HSE06 hybrid DFT gives As on Zr's site in HfZrO4 (Cmmm) (remark: this method missed its lab check) a max. stable charge state q of 1 e and a lowest stable net charge of -1 e. r2SCAN with HSE06 band edges predicts that a substitutional vanadium impurity at the Zr site in monoclinic ZrO2 (P21/c) (remark: this method missed its lab check) has a max. stable charge state q of 1 e and a lowest stable net charge of -2 e.